Calculated properties

Formula & System & Functional & Remark & Result \\
\hline
amorphous Si$_{3}$N$_{4}$ surface with 4.3 NH$_{2}$ nm⁻² and 4.3 NH nm⁻² & RuO4 adsorbed on a full inhibitor layer of acetic acid (bound by AcOH + NH2* → C2H3O2* + NH3; 4.3 per nm²), less one molecule per cell,, 1.16 nm² periodic slab model & transition-state theory on optB88-vdW//r2SCAN+rVV10 & not checked against measurements; one patch of a glass that a learned potential made; the slab has a lower form; with estimated vibrations & Arrhenius activation energy of molecular desorption (250 °C) 0.64 eV; log10 of the rate constant of molecular desorption in s⁻¹ (150 °C) 7.8; log10 of the rate constant of molecular desorption in s⁻¹ (250 °C) 9.3; log10 of the rate constant of molecular desorption in s⁻¹ (350 °C) 10.2 \\
TiN(111) ending in a complete oxygen layer at the would-be nitrogen sites, with every third O atom bonded to H & tetrakis(dimethylamido)molybdenum adsorbed, 0.93 nm² periodic slab model & transition-state theory on optB88-vdW//r2SCAN+rVV10 & not checked against measurements; a lower, reacted state exists & Arrhenius activation energy of molecular desorption (250 °C) 1.23 eV; log10 of the rate constant of molecular desorption in s⁻¹ (150 °C) 3.3; log10 of the rate constant of molecular desorption in s⁻¹ (250 °C) 6.1; log10 of the rate constant of molecular desorption in s⁻¹ (350 °C) 8.0; log10 of the rate constant of molecular desorption in s⁻¹ (450 °C) 9.4 \\
amorphous HfO2 with 6.7 OH per nm² & H2O adsorbed on a full inhibitor layer of 3-hexyne (bound by hexyne + H* → C6H11*; 2.5 per nm²), 1.19 nm² cell & transition-state theory on optB88-vdW//r2SCAN+rVV10 & r2SCAN+rVV10 missed its lab check on layers' densities and losses; one patch of a glass that a learned potential made & Arrhenius activation energy of molecular desorption (250 °C) 0.87 eV; log10 of the rate constant of molecular desorption in s⁻¹ (150 °C) 6.2; log10 of the rate constant of molecular desorption in s⁻¹ (250 °C) 8.2; log10 of the rate constant of molecular desorption in s⁻¹ (350 °C) 9.5; log10 of the rate constant of molecular desorption in s⁻¹ (450 °C) 10.5 \\
amorphous SiO2 with 4.1 OH per nm² & triethylaluminium adsorbed, 1.45 nm² cell & transition-state theory on ωB97M-V//r2SCAN+rVV10 & not checked against measurements; one patch of a glass that a learned potential made; the slab has a lower form & Arrhenius activation energy of molecular desorption (250 °C) 1.09 eV; log10 of the rate constant of molecular desorption in s⁻¹ (150 °C) 6.7; log10 of the rate constant of molecular desorption in s⁻¹ (250 °C) 9.2; log10 of the rate constant of molecular desorption in s⁻¹ (350 °C) 10.9; log10 of the rate constant of molecular desorption in s⁻¹ (450 °C) 12.1 \\
amorphous Al$_{2}$O$_{3}$ film surface with an areal OH density of 7.2/nm² & MoCl5 adsorbed on a full inhibitor layer of benzenethiol (bound by PhSH + OH* → C6H5S* + H2O; 2.7 per nm²), less one molecule per cell,, 1.11 nm² periodic slab model & transition-state theory on rev-vdW-DF2//r2SCAN+rVV10 & not checked against measurements; one patch of a glass that a learned potential made; the slab has a lower form; with estimated vibrations & Arrhenius activation energy of molecular desorption (400 °C) 1.45 eV; log10 of the rate constant of molecular desorption in s⁻¹ (250 °C) 5.5; log10 of the rate constant of molecular desorption in s⁻¹ (400 °C) 8.6; log10 of the rate constant of molecular desorption in s⁻¹ (550 °C) 10.5 \\
bare (0001) face of ruthenium & tricarbonyl(trimethylenemethane)ruthenium adsorbed on a full inhibitor layer of benzaldehyde (bound by benzaldehyde → C7H5O* + ½ H2; 2.5 per nm²), less one molecule per cell,, 1.57 nm² periodic slab model & transition-state theory on rev-vdW-DF2//r2SCAN+rVV10 & not checked against measurements; it binds more strongly between the inhibitors; with estimated vibrations & Arrhenius activation energy of molecular desorption (250 °C) 0.54 eV; log10 of the rate constant of molecular desorption in s⁻¹ (150 °C) 11.1; log10 of the rate constant of molecular desorption in s⁻¹ (250 °C) 12.4 \\
bare (110) face of tungsten & Mo(CO)6 adsorbed on a full inhibitor layer of butyltrihydroxysilane (bound by Si(nBu)(OH)3 → SiC4H11O3* + ½ H2; 5.4 per nm²), less one molecule per cell,, 1.48 nm² periodic slab model & transition-state theory on rev-vdW-DF2//r2SCAN+rVV10 & not checked against measurements; the reference layer relaxed to a lower form; with estimated vibrations & Arrhenius activation energy of molecular desorption (250 °C) 0.36 eV; log10 of the rate constant of molecular desorption in s⁻¹ (150 °C) 12.1; log10 of the rate constant of molecular desorption in s⁻¹ (250 °C) 12.9 \\
bare (111) face of copper & HfCl4 adsorbed on a full inhibitor layer of butanethiol (bound by BuSH → C4H9S* + ½ H2; 6.1 per nm²), less one molecule per cell,, 1.48 nm² periodic slab model & transition-state theory on optB88-vdW//r2SCAN+rVV10 & not checked against measurements; with estimated vibrations & Arrhenius activation energy of molecular desorption (250 °C) 0.58 eV; log10 of the rate constant of molecular desorption in s⁻¹ (150 °C) 9.6; log10 of the rate constant of molecular desorption in s⁻¹ (250 °C) 10.9; log10 of the rate constant of molecular desorption in s⁻¹ (350 °C) 11.8 \\